First-principles data

| formula | symmetry | system | method | remark | result |
|---|---|---|---|---|---|
| (101) surface of α-cristobalite SiO2 with a single-silanol density of 4.9 nm⁻² | - | surface O atom (bonded to Si, and to W of the adsorbate; 0.1 Å below the adsorbate-free surface's top heavy atom) beside the adsorbed product of the step O-WF5* + Si2H6 → O-WHF4* + SiH2(SiH3)F (earlier: WF6 binds at O-H and loses F as HF), surface concentration Γ = 0.61 nm⁻² | HSE06 ΔSCF on r2SCAN+rVV10 geometries | its lab check passed, but had no case like this; the product may have lower forms | core-level O 1s binding energy (from the vacuum level of the adsorbate-free surface, calibrated to one measured line) 538.15 eV; core-level O 1s binding-energy shift (relative to the substrate's own line) 0.19 eV |
| rhombohedral IGZO | R3m, rhombohedral | Nb_{Zn} defect, ordered host, defect charge +3, carrier scattering of phonons omitted, direction-averaged | PBEsol (partly with r2SCAN force constants) + T-matrix and Boltzmann transport | the same calculation in r2SCAN missed its lab check on dopants that give free carriers; the defect's scattering is probably a little low; the real, disordered material conducts heat much less well | lattice thermal conductivity at 300 K (1e17 defects/cm³) 23.2 W/(m K); lattice thermal conductivity at 300 K (1e18 defects/cm³) 23.1 W/(m K); lattice thermal conductivity at 300 K (1e19 defects/cm³) 21.9 W/(m K); lattice thermal conductivity at 300 K (1e20 defects/cm³) 17.0 W/(m K); lattice thermal conductivity at 300 K (1e21 defects/cm³) 9.07 W/(m K) |
| vacant O site in amorphous In–Ga oxide (In:Ga = 1:2) | - | mean of O bonded to 3 In and 1 Ga | r²SCAN | a learned potential made the glass; not checked against measurements | energy relative to the average O site (charge +2) -0.20 eV |
| pristine Ru(0001) | - | tetrakis(dimethylamido)hafnium adsorbed on a full inhibitor layer of hexanethiol (bound by HexSH → C6H13S* + ½ H2; 5.7 per nm²), 1.57 nm² supercell | rev-vdW-DF2//r2SCAN+rVV10 | not checked against measurements | molecular adsorption energy (negative if bound) -0.41 eV |
| hydroxylated monoclinic HfO2(-111), with 2.3 terminal OH and 2.3 bridging OH per nm² | - | O atom (in C9H17HfN2O3; bonded to O and C) of the adsorbed product of the step O-Hf(C5H5)(NMe2)2* + O3 → O-Hf(C5H5)(NMe2)(NMeCH2-OOOH)* (earlier: HfCp(NMe2)3 binds at O-H and loses NMe2 as HNMe2), coverage 0.76 per nm² | r2SCAN on r2SCAN+rVV10 geometries | the product may have lower forms; less sure, as electrons probably drifted into a level that the hole pulls down | Bader charge of O (with the core hole, counting its charge) -0.29 e; adsorbate's gain of Bader electrons with the core hole (which overstates the charge transfer) 0.19 |
| CF3 adsorbed on H-terminated Si(100)-(2×1) with one H per dimer atom | - | coverage 0.85 × 10¹⁴ cm⁻², molecular state | RPBE-D3//r2SCAN+rVV10 | not checked against measurements; at best metastable, as a reacted form is lower in r2SCAN+rVV10; a bond of the surface opens | adsorption energy (negative if bound) -0.74 eV |